Simulation summary

monoclinic HfO2 (space group P21/c), Ca on Hf's site next to a vacancy of O, charge 0, on the O site with 3 Hf at 2.04 to 2.14 Å, atom: Hf with 6 O at 2.02 to 2.15 Å, 2.3 Å from the defect by PBEsol ΔSCF on r²SCAN geometries (remark: such values missed their lab check, which had only other elements; the frozen core may make Hf's shifts 10 to 20% too large) => ΔE_B(Hf 4f) relative to the perfect crystal 0.26 eV
monoclinic HfO2(001) slab supported on non-crystalline SiO2, Hf atom (bonded to 6 O at 2.10 to 2.60 Å and 1 Hf at 3.56 Å; 1.8 Å from the defect's centre; 6.4 Å into the monoclinic HfO2 from the other interface) at an O vacancy (charge -2; 5.9 Å into the monoclinic HfO2 from the interface) in a stack by PBEsol ΔSCF on HSE06 geometries (remark: atoms' shifts narrowly missed their lab check; one small model of the interface; the frozen core made Hf's shifts 21% too large in test molecules) => Hf 4f binding energy shift with respect to the same atom without the defect -1.59 eV, ΔE_B^initial(Hf 4f) vs. the same atom without the defect -0.73 eV, final-state contribution to the Hf 4f core-level shift relative to the same atom without the defect -0.86 eV